Simulation summary

Compound  Case  Method  Remark  Increase in inverse thermal conductivity at 300 K [m K/kW]
beta-Si$_3$N$_4$  substitutional As impurity at the Si site, orientationally averaged, 1×10²⁰ cm⁻³ defects in the -3 charge state, As displaced on relaxation into an interstitial–vacancy-like pair, without phonon–carrier scattering  PBEsol (partly with r2SCAN force constants) + T-matrix and Boltzmann transport  the same calculation in r2SCAN missed its lab check on dopants that give free carriers; the defect's scattering is probably a little low; this method makes the pure crystal's conductivity far too high  14